Simulation summary

With PBEsol, we obtain for Ga2GeTe (Aem2, orthorhombic) a volume of 26.5 Å^3/atom.
Calculations on BaBi2In2O7 (R32, rhombohedral) with r2SCAN yield a volume of 21.0 Å^3/atom.
Calculations on InSb4Al2N7 (R3m, rhombohedral) with PET-OMAD-S (machine-learned potential) yield a volume of 15.9 Å^3/atom.
With PBEsol, we obtain for Mg3Cd2ZnS6 (P3m1, trigonal) a volume of 22.7 Å^3/atom.